Crystal & Symmetry & System & Method & Remark & Result \\
\hline
CrPd & P4/mmm & - & DFT-LDA & - & density of states within about 0.4 eV of the Fermi energy 1.210 states/eV per atom; max. atomic spin moment m_s 1.869 Bohr magnetons; magnetocrystalline anisotropy energy (positive for an easy axis) 0.013 meV/atom; MCA energy density (+ easy axis, − easy plane) 0.158 MJ/m³; orbital moment of the most magnetic element -0.007 Bohr magnetons \\
Sc3In3Sb2S4 & P-1 & - & TM & - & density of states within about 0.4 eV of the Fermi energy 0.184 states/eV per atom \\
Sr3CaAg8 & C2 & - & DFT (PBEsol) & - & density of states within about 0.4 eV of the Fermi energy 0.389 states/eV per atom \\
PdGe2 & Cmce & +4.5% uniaxial strain along [001] & DFT (PBEsol) & - & density of states within about 0.4 eV of the Fermi energy 0.367 states/eV per atom; E_strain 12.83 meV/atom; uniaxial stress (tension positive) 5.130 GPa \\
Pt7GeSi6 & P4/mmm & - & DFT (PBEsol) & - & density of states within about 0.4 eV of the Fermi energy 0.379 states/eV per atom \\
RuGa2 & P4/mmm & - & r2SCAN-L & - & density of states within about 0.4 eV of the Fermi energy 0.390 states/eV per atom \\
Fe3Ir2Pt4Ni3 & P2/m & constrained to the Fe3Co2Pt4Ni3 lattice & r2SCAN meta-GGA & - & density of states within about 0.4 eV of the Fermi energy 0.593 states/eV per atom; spin polarization around the Fermi energy -15.57 %; max. atomic spin moment m_s 3.301 Bohr magnetons \\
ordered PbTe0.5Se0.5 & P4mm & - & DFT (PBEsol) & - & density of states within about 0.4 eV of the Fermi energy 0.318 states/eV per atom \\
Sc4Mn4PbSi3 & I4mm & no spin & HSE06 hybrid DFT & - & density of states within about 0.4 eV of the Fermi energy 0.492 states/eV per atom; total energy relative to the ferromagnetically initialized calculation 2044 meV per Mn atom \\
Sc6Ru4FeCo & P4/mmm & - & PBEsol+SOC & - & density of states within about 0.4 eV of the Fermi energy 0.881 states/eV per atom; max. atomic spin moment m_s 1.703 Bohr magnetons; maximum absolute m_orb over all atomic sites 0.082 Bohr magnetons \\
V2RuIrRh8 & C2/m & +2.4% [100]/[010] shear strain & optB88-vdW & - & density of states within about 0.4 eV of the Fermi energy 0.947 states/eV per atom \\
Ni7PdIn4 & P-6m2 & - & DFT (PBEsol) & - & density of states within about 0.4 eV of the Fermi energy 0.828 states/eV per atom \\
Ta7Pt6 & R-3m & -1.5% uniaxial strain along [11-20] & HSE06 hybrid DFT & - & density of states within about 0.4 eV of the Fermi energy 0.495 states/eV per atom \\
ordered Sr0.5Ca0.5Pt3Al2 & P6/mmm & - & r2SCAN-L & doubtful & density of states within about 0.4 eV of the Fermi energy 0.271 states/eV per atom \\
Nb3VAu2 & C2/m & - & DFT (PBEsol) & - & density of states within about 0.4 eV of the Fermi energy 0.711 states/eV per atom; highest Gamma-point phonon wavenumber of the calculated cell 259.8 1/cm; energy relative to the Amm2 ordering -0.073 meV/atom \\
TaWO5 & C2/c & - & TASK & - & density of states within about 0.4 eV of the Fermi energy 0.261 states/eV per atom \\
MnNi2Al3 & P4/mmm & - & DFT (PBEsol) & - & density of states within about 0.4 eV of the Fermi energy 0.476 states/eV per atom; modulus of rigidity (Hill average) 86.09 GPa; Hill Young's modulus E_H 219.7 GPa; second-order elastic constant C11 263.2 GPa; second-order elastic constant C12 100.1 GPa; second-order elastic constant C13 139.7 GPa \\
ZrNbCu2Sn4 & Cm & - & r2SCAN meta-GGA & - & density of states within about 0.4 eV of the Fermi energy 0.309 states/eV per atom; energy relative to the P4mm ordering -1.501 meV/atom \\
Ni2Pd4Co3In3 & P3m1 & - & r2SCAN meta-GGA & - & density of states within about 0.4 eV of the Fermi energy 0.648 states/eV per atom; spin polarization around the Fermi energy -37.91 %; max. atomic spin moment m_s 2.099 Bohr magnetons \\
MoW3NiSi7 & Pmm2 & - & OFR2 & - & density of states within about 0.4 eV of the Fermi energy 0.533 states/eV per atom \\
YZn2AlGa & Pmm2 & - & r2SCAN meta-GGA & - & density of states within about 0.4 eV of the Fermi energy 0.226 states/eV per atom; energy relative to the Pma2 ordering -2.082 meV/atom \\
SnV2S6 & C2/m & spins ferromagnetic & r2SCAN+D3(BJ) & doubtful: the average over energy may be far from the value at the Fermi level itself, and can even change the other way & density of states within about 0.4 eV of the Fermi energy 0.372 states/eV per atom \\
CoAu6Al & P4/mmm & - & r2SCAN meta-GGA & not the ground state; doubtful & density of states within about 0.4 eV of the Fermi energy 0.348 states/eV per atom \\
ZrTiWTe6 & P-31m & - & r2SCAN+rVV10 & - & density of states within about 0.4 eV of the Fermi energy 0.475 states/eV per atom; energy relative to the P312 ordering -2.160 meV/atom \\